First-principles data

We ran r2SCAN+rVV10 on V3Ta2Al intermetallic in P4/mmm and found that its formation energy per atom is -0.08 eV/atom.
When Nb3Au2 intermetallic in I4/mmm is calculated with r2SCAN+SOC, the formation energy per atom is -0.22 eV/atom.
We ran r²SCAN on Rb2TeCl4I2 in I4/m and found that its formation energy per atom is -1.32 eV/atom.
We ran N12 on HfNi6Sb in P4/mmm and found that its formation energy per atom is -0.44 eV/atom.
We ran TM on Si3NbHf2N6 in P3m1 (remark: doubtful: it includes the strain energy of another functional's geometry) and found that its formation energy per atom is -0.82 eV/atom.
When FeCu7 intermetallic in I4/mmm is calculated with LDA (remark: doubtful: it includes the strain energy of another functional's geometry), the formation energy per atom is 0.11 eV/atom.
We ran AM05 on Fe2TeSeS2 in Pm (remark: doubtful: it includes the strain energy of another functional's geometry) and found that its formation energy per atom is -0.35 eV/atom.
When Cu4Ge2Se3S3 in Pmm2 (Pmm2 order with 56% unlike pairs) is calculated with GGA-PBEsol, the formation energy per atom is -0.30 eV/atom.
We ran PET-OMat-S (machine-learned potential) on Lu2Pt5Si2 in P4/mmm and found that its formation energy per atom is -1.11 eV/atom.
When La2NiHgO6 in R-3 is calculated with r²SCAN, the formation energy per atom is -2.23 eV/atom.
We ran MS2 on SbAlPAs in Cm (remark: doubtful: it includes the strain energy of another functional's geometry) and found that its formation energy per atom is -0.13 eV/atom.
We ran LDA on Cs2N3I in P4/mbm (remark: doubtful: it includes the strain energy of another functional's geometry) and found that its formation energy per atom is -0.88 eV/atom.
We ran SevenNet-l3i5 (machine-learned potential) on MnZn intermetallic in P4/mmm and found that its formation energy per atom is 0.00 eV/atom.
We ran SCAN on nickel lead bromide (NiPbBr6) in R-3 (remark: doubtful: it includes the strain energy of another functional's geometry) and found that its formation energy per atom is -0.63 eV/atom.
We ran r²SCAN on CaInSn in P63/mmc and found that its formation energy per atom is -0.46 eV/atom.
We ran r2SCAN-L on Pd3GeSe5 in R3 and found that its formation energy per atom is -0.24 eV/atom.
When YAuSnS3 in Cmcm is calculated with r²SCAN, the formation energy per atom is -1.18 eV/atom.
We ran rVV10 on C4N5S3 in P-1 and found that its formation energy per atom is 0.27 eV/atom.
We ran GGA-PBEsol on La2Ir3CuGa4 intermetallic in P-4m2 and found that its formation energy per atom is -0.61 eV/atom.
When MnRu2PtNi4 intermetallic in P4/mmm is calculated with GGA-PBEsol, the formation energy per atom is 0.08 eV/atom.
When TlHgNO3Cl2 in P63/mmc is calculated with GGA-PBEsol, the formation energy per atom is -0.65 eV/atom.
When Ga4Se3S2 in C2/m is calculated with HSE (remark: doubtful: it includes the strain energy of another functional's geometry), the formation energy per atom is -0.48 eV/atom.
We ran r2SCAN-L on Mn5Fe intermetallic in Amm2 (remark: doubtful: it includes the strain energy of another functional's geometry) and found that its formation energy per atom is 0.15 eV/atom.
We ran HSE on rubidium silver gold sulfide (RbAg2AuS2) in C2/m (C2/m ordering, 33% unlike pairs) and found that its formation energy per atom is -0.52 eV/atom.
As measured, AgGaSe2 (I-42d) has a formation enthalpy of -239.4 kJ/mol, or -0.6203 eV/atom (298 K, EMF). We ran MACE-MPA-0 (machine-learned potential) on silver gallium selenide (AgGaSe2) in Ibam (remark: doubtful: it relaxed to a cell whose proportions differ from the given one's by over 8%) and found that its formation energy per atom is -0.40 eV/atom.
We ran r²SCAN on lithium bismuth oxide (Li7BiO6) in R3 and found that its formation energy per atom is -1.87 eV/atom.
When magnesium cadmium tin oxide (Mg2CdSnO4) in Imm2 is calculated with r²SCAN, the formation energy per atom is -1.82 eV/atom.
When indium silicide (In2Si) in Fm-3m is calculated with PET-OMat-S (machine-learned potential), the formation energy per atom is 0.18 eV/atom.
We ran r²SCAN on cesium calcium bismuth bromide (CsCaBiBr6) in P-31c and found that its formation energy per atom is -1.75 eV/atom.
When ZrAuSn intermetallic in Pnma is calculated with r²SCAN, the formation energy per atom is -0.49 eV/atom.
When Mn3FeCo2Ni6 in Pmm2 is calculated with GGA-PBEsol, the formation energy per atom is -0.01 eV/atom.
We ran GGA-PBEsol on InBiTe in Pnma and found that its formation energy per atom is -0.19 eV/atom.